Simulation summary

| Formula | Symmetry | System | Method | Remark | Result |
|---|---|---|---|---|---|
| MgSiN2 | #156 | (11-20) slab, 6.2 Å film | PBE | - | surface energy 0.92 J/m² |
| Hf2ZrCN2 | #164 | (10-10) slab, 5.6 Å film | PBE | - | work function 3.82 eV |
| ilmenite-type ZnGeO3 | R-3 | (11-20) surface, 7.5 Å film | r2SCAN | - | ionization energy 7.47 eV |
| orthorhombic PtSi | Pnma | - | PBEsol | - | density of states within about 0.2 eV of the Fermi level 0.238 states/eV per atom |
| Sn2S3Se | #156 | phosphorus atom occupying a sulfur lattice site (site 1 of 3), 1 in 12 | r²SCAN+rVV10 | doubtful: the moment doesn't fit the electron count, so bands are partly filled on this k-mesh | net spin moment of the cell 0.580 μB; largest spin moment on one atom 0.161 μB |
| TaSi5C6 | #156 | - | GFN1-xTB (tight binding) | - | bulk modulus 188 GPa |
| In2SeS | #8 | 2D sheet, 3 layers | PBEsol+D3(BJ) | doubtful | electron affinity 3.81 eV |
| SiSn | #25 | arsenic atom occupying a tin lattice site (site 3 of 4), 25% As | PBE | doubtful | net spin moment of the cell 0.163 μB; largest spin moment on one atom 0.044 μB |